First-principles data

Crystal, Symmetry, Case, Method, Remark, Result
magnesium mercury zinc selenide (MgHgZn2Se4), Cm, -, PBEsol+D3(BJ), doubtful: it includes the strain energy of another functional's geometry, ΔEf -0.59 eV per atom
Fe-Ir-Ga compound FeIr6Ga5, C2/m, "Si_Ga (site 3 of 3), 1 of 10 replaced", r2SCAN, -, "near-Fermi-level density of states (DOS, window half-width ≈ 0.4 eV) 0.522 states/eV per atom; spin polarisation near the Fermi level -20.18 %; total spin magnetic moment of the cell 8.412 μB; largest local spin magnetic moment μ_spin 3.338 μB"
Rh-Cu-Zn compound Rh3CuZn2, Cmmm, "(0 1 0)-oriented surface, 12.6 Å thick layer", PET-OMat-S (machine-learned potential), -, surface energy γ 1.62 J m-2
CaAuSb, P63mc, "(11-20) surface, 7.0 Å film", rVV10, -, ionization potential (IP) 4.20 eV
sodium thallium bromide (NaTl3Br4), Cmmm, "Te_Br (next to 2 Na and 4 Tl), with 25% tellurium", PBEsol, doubtful, total spin magnetic moment of the cell 0.333 μB; largest local spin magnetic moment μ_spin 0.156 μB
Ta-Nb-Co compound Ta3Nb4Co6, R-3m, -, HSE06, doubtful: it includes the strain energy of another functional's geometry, ΔEf 0.09 eV per atom
LaCoNiAs2, I-4m2, "(100) surface, 8.1 Å film", PBEsol, -, surface energy γ 1.20 J m-2
ruthenium telluride (Ru2Te3), R-3, -, PET-OMat-S (machine-learned potential), -, elastic tensor component C44 32.15 GPa; Hill-averaged Poisson ratio 0.286; polycrystalline longitudinal sound velocity 3.392 km/s; transverse elastic wave velocity in the polycrystal 1.857 km/s; Debye temperature derived from elastic moduli 217.4 K
Fe-Ga compound Fe6Ga, C2/m, -, vdW-DF2, -, magnetic moment per atom 1.82 μ_B/atom
Ru-Fe-Rh-Ga compound RuFeRhGa, F-43m, -, PBEsol+DMFT, -, maximum long-time d-shell magnetic moment in the paramagnetic phase 2.811 μB; largest instantaneous d-shell magnetic moment 2.983 μB
Ba-Pd-Au-Ga compound Ba2PdAu3Ga4, P-4m2, "Vac_Ga^{0} (site 1 of 3), calculated in a cell of 30 atoms", r2SCAN, -, "near-Fermi-level density of states (DOS, window half-width ≈ 0.4 eV) 0.530 states/eV per atom"
strontium nickel zinc fluoride (SrNi2ZnF8), Cmmm, -, HSEsol, -, electron effective mass 1.73 m₀
magnesium indium selenide, P-42m, "Vac_Mg^{0}, calculated in a cell of 28 atoms", r2SCAN, -, average displacement of first-nearest-neighbor atoms away from the defect site -0.467 Å; maximum atomic displacement in the host lattice 0.638 Å
Sc-Mo-Ga compound Sc2MoGa5, I4mm, "Vac_Sc^{0}, 32-atom supercell, referenced to the pure elements", N12, doubtful: it includes the strain energy of another functional's geometry, energy of formation 2.25 eV
Ga2SiTe, I-42d, -, HSE06, -, calculated VBM–CBM gap 1.49 eV
Mg-Rh-Zn compound MgRh4Zn3, R-3m, -, r²SCAN+rVV10, -, "near-Fermi-level density of states (DOS, window half-width ≈ 0.2 eV) 0.572 states/eV per atom"
Sr-Cu compound Sr2Cu, I4/mcm, -, PET-OMat-S (machine-learned potential), without LO-TO splitting, maximum zone-center phonon frequency (no LO-TO splitting) 119 cm-1
Ta-W-Mo compound TaW2Mo4, I4mm, "W_Ta^{0}, calculated in a cell of 35 atoms", r2SCAN, -, "near-Fermi-level density of states (DOS, window half-width ≈ 0.4 eV) 0.452 states/eV per atom"
Li-Nb-Ir-Al compound LiNbIrAl, F-43m, "(1 1 0)-oriented surface, 6.5 Å thick layer", r²SCAN+SOC, -, workfunction 3.67 eV
MgCuAs, P3m1, "(11-20) surface, 8.2 Å film", r²SCAN+D3(BJ)-ATM, -, surface energy γ 1.03 J m-2
Ga2TeSe4, C2/m, -, LDA, -, reciprocal of the direction-averaged inverse hole effective mass 0.397 m₀
Ni-Au-Zn compound NiAuZn6, P4/mmm, "Vac_Au^{0}, calculated in a cell of 32 atoms", HSE06, -, "near-Fermi-level density of states (DOS, window half-width ≈ 0.4 eV) 0.240 states/eV per atom"
wurtzite-derived zinc silicon nitride, -, "Cu_Zn, 1 of 8 replaced", PBEsol, -, calculated largest Eg near the Fermi energy 2.650 eV; calculated energy gap between occupied and unoccupied states 0.000 eV
beryllium cadmium selenide (Be2CdSe3), Fdd2, "(0 1 0)-oriented surface, 17.4 Å thick layer", HSEsol, -, calculated smallest direct gap 3.246 eV
Zn2GaNO2, Cmc21, -, HSE06, -, calculated VBM–CBM gap 2.60 eV
Y4SiAs2Se, I-4m2, -, MACE-MPA-0 (machine-learned potential), -, G_VRH 46.79 GPa; Hill-averaged Young's modulus 115.2 GPa; elastic tensor component C11 166.2 GPa; elastic tensor component C12 24.24 GPa; elastic tensor component C13 23.36 GPa; elastic tensor component C33 167.4 GPa
HfSbS4, -, "F_S (next to 2 Hf and 1 Sb) in a sheet, 1 of 24 replaced", r2SCAN, doubtful, workfunction 5.95 eV
Ge3SiC, Cm, "(010) surface, 5.5 Å film", PBEsol, -, electron affinity (EA) 4.26 eV
lanthanum platinum germanide (LaPt2Ge), Cmcm, "(0 0 1)-oriented surface, 12.5 Å thick layer", HSE06, -, workfunction 3.49 eV
hafnium niobium nitride (HfNbN2), Pbcm, -, BEEF-vdW, doubtful: it includes the strain energy of another functional's geometry, ΔEf -1.35 eV per atom
In4Ga3P6As, Cm, "Ga_In^{0} (site 4 of 4), calculated in a cell of 42 atoms", PBEsol, -, calculated energy gap between occupied and unoccupied states 0.188 eV; calculated largest Eg near the Fermi energy 0.299 eV
Cd3Hg2Se4Te, P1, "Ag_Hg (next to 2 Se and 2 Te), 1 of 6 replaced", r2SCAN, -, substitution energy 0.70 eV